First-principles data

crystal	space group	case	functional	remark	result
4H-SiC	P63mc	Ga_Si-V_Si, at two h-type Si lattice sites, spin moment 1 μB in the 0 charge state and 2 μB in the -1 charge state, the -1 state being metastable rather than the lowest-energy form	DD-r²SCAN	the same atoms are lower as another defect; may be a broken-symmetry spin state; the spin is unsure; the pair isn't bound at some charges; such values missed their lab check	vertical emission energy for radiative capture of an electron by the defect in charge state 0 2.43 eV; Franck-Condon photoionization energy for electron release from charge -1 3.01 eV; vertical PL energy, valence band hole captured by the defect at q = -1 0.49 eV; vertical photoionisation energy for hole release from charge state 0 1.07 eV
Si-I	-	Tc_Si defect, M_tot = 1 μ_B at q = 0, M_tot = 0 μ_B at q = -1	DD-r²SCAN	such values missed their lab check	vertical emission energy for radiative capture of an electron by the defect in charge state 0 0.64 eV; Franck-Condon photoionization energy for electron release from charge -1 0.77 eV; vertical PL energy, valence band hole captured by the defect at q = -1 0.37 eV; vertical photoionisation energy for hole release from charge state 0 0.50 eV
quartz (SiO2)	P3221	C_O-F_O, N↑ − N↓ equivalent to 1 μB at q = +2 and 0 μB at q = +1, higher-lying local minimum at q = +1	HISS	one charge is never the lowest (negative U); a lower electronic state was found; the pair isn't bound at some charges; such values missed their lab check	vertical emission energy for radiative capture of an electron by the defect in charge state +2 3.12 eV; Franck-Condon photoionization energy for electron release from charge +1 7.99 eV; vertical PL energy, valence band hole captured by the defect at q = +1 0.98 eV; vertical photoionisation energy for hole release from charge state +2 5.85 eV
rutile TiO2	P42/mnm	Ru_Ti defect, M_tot = 2 μ_B at q = 0, M_tot = 1 μ_B at q = -1	DD-r²SCAN	depends on the cell's size; the host also self-traps holes; such values missed their lab check	vertical PL energy, valence band hole captured by the defect at q = -1 1.55 eV; vertical photoionisation energy for hole release from charge state 0 2.92 eV
monoclinic ZrO2	P21/c	Sr_Zr defect, N↑ − N↓ equivalent to 0 μB at q = 0 and 1 μB at q = -1, higher-lying local minimum at q = -1	DD-r²SCAN	one charge is never the lowest (negative U); such values missed their lab check	vertical emission energy for radiative capture of an electron by the defect in charge state 0 0.15 eV
HfO2	Pca21	Si_Hf defect, M_tot = 1 μ_B at q = +1, M_tot = 0 μ_B at q = 0	DFT-HSE06	such energies were too low in their lab check	vertical emission energy for radiative capture of an electron by the defect in charge state +1 3.33 eV; vertical photoionisation energy for hole release from charge state +1 2.76 eV
rutile SnO2	P42/mnm	Os_Sn defect, N↑ − N↓ equivalent to 0 μB at q = +2 and 1 μB at q = +1, higher-lying local minimum at q = +1	DFT-HSE06	a lower electronic state was found; such energies were too low in their lab check	vertical emission energy for radiative capture of an electron by the defect in charge state +2 0.92 eV; Franck-Condon photoionization energy for electron release from charge +1 2.47 eV; vertical PL energy, valence band hole captured by the defect at q = +1 0.39 eV; vertical photoionisation energy for hole release from charge state +2 1.95 eV
beta-Si3N4	-	C_Si-C_Si, N↑ − N↓ equivalent to 1 μB at q = -1 and 0 μB at q = -2, higher-lying local minimum at q = -1	DFT-r2SCAN	one charge is never the lowest (negative U); such energies were too low in their lab check	vertical emission energy for radiative capture of an electron by the defect in charge state -1 3.43 eV; vertical photoionisation energy for hole release from charge state -1 1.56 eV
wurtzite AlN	P63mc	P on N's site, net spin 0 μB at charge +4 and 1 μB at charge +3	HISS	it has rearranged away from the named sites; the same atoms are lower as another defect; a lower electronic state was found; an unsure charge correction; such values missed their lab check	vertical emission energy for radiative capture of an electron by the defect in charge state +4 3.24 eV; vertical photoionisation energy for hole release from charge state +4 3.38 eV
cubic Y2O3	Ia-3	Co_Y defect, Y site in a shell of 6 O, mean radius 2.28 Å, charge states +2 and +1 with net moments of 6 μB and 5 μB respectively, the +1 state being metastable	HISS	the same atoms are lower as another defect; the spin is unsure; a lower electronic state was found; such values missed their lab check	vertical emission energy for radiative capture of an electron by the defect in charge state +2 3.86 eV
beta-Ga2O3	C2/m	Ca_Ga-V_O, Ga site with 4 O neighbours at a mean 1.84 Å and O site with 3 Ga neighbours at a mean 1.91 Å, magnetic moment 2 μ_B at q = +3 and 1 μ_B at q = +2	DFT-HSE06	such energies were too low in their lab check	vertical emission energy for radiative capture of an electron by the defect in charge state +3 2.61 eV
rhombohedral AlLaO3	R-3c	V_La defect, M_tot = 2 μ_B at q = -1, M_tot = 1 μ_B at q = -2	HISS	such values missed their lab check	vertical emission energy for radiative capture of an electron by the defect in charge state -1 3.50 eV; vertical photoionisation energy for hole release from charge state -1 2.66 eV